Simulation summary

Task: estimate the HSE12s+SOC result for Co$_2$WHf$_3$Ge$_3$ (space group Amm2).
Answer: theoretical VBM–CBM gap 0.0 eV

Q: What does BLYP+U give for CrFrS$_2$ (space group R$\bar{3}$m) (moments at tetrahedral angles)?
A: The theoretical VBM–CBM gap is 1.1 eV.

Task: estimate the DFT-HSE06 result for MnWCo3 (space group Cc) (on the lattice of TaWCo3).
Answer: theoretical VBM–CBM gap 0.0 eV

Task: estimate the LAK result for Ag$_3$Mg (space group Pmmn).
Answer: theoretical VBM–CBM gap 0.0 eV

Q: What does DFT-HSE06 give for ErNiSb (space group F-43m) (on the lattice of ErNiBi) (remark: doubtful)?
A: The theoretical VBM–CBM gap is 0.2 eV.

Q: What does PBEsol+U+SOC give for GdKSSe (space group R3m)?
A: The theoretical VBM–CBM gap is 1.5 eV.

Task: estimate the r2SCAN+rVV10 result for ZnNi$_2$RhSc$_4$ (space group R$\bar{3}$m).
Answer: theoretical VBM–CBM gap 0.0 eV

Task: estimate the DFT-HSE06 result for ZrTi$_2$Se$_5$Te (space group P3m1) ((0001) in-plane biaxial strain of +1.5%).
Answer: theoretical VBM–CBM gap 0.0 eV

Q: What does HSEsol give for Y2Cu2S5 (space group P42/m)?
A: The theoretical VBM–CBM gap is 0.0 eV.

Task: estimate the evGW0@r2SCAN result for Xe (space group Fmmm).
Answer: theoretical VBM–CBM gap 10.2 eV
Measurements on Xe (solid, Fm-3m) find a band gap of 9.28 eV (exciton absorption spectrum).

Task: estimate the HISS+SOC result for ZnAu$_2$PdY$_4$ (space group R$\bar{3}$m).
Answer: theoretical VBM–CBM gap 0.0 eV

Q: What does DFT-HSE06 give for ErCoC (space group P42/mmc) (+1.6% uniaxial strain along [100])?
A: The theoretical VBM–CBM gap is 0.0 eV.

Task: estimate the DFT-HSE06 result for Sn$_3$Mg (space group Pm$\bar{3}$m).
Answer: theoretical VBM–CBM gap 0.0 eV

Q: What does DD-r2SCANH give for Ni2GeO4 (space group Fd-3m) (at 7.5 GPa)?
A: The theoretical VBM–CBM gap is 4.0 eV.

Q: What does DFT (LDA) give for Hg$_3$Pb$_3$SeTe$_5$ (space group Cm)?
A: The theoretical VBM–CBM gap is 0.6 eV.

Task: estimate the TM result for HfFe2Al (space group Pm-3m).
Answer: theoretical VBM–CBM gap 0.0 eV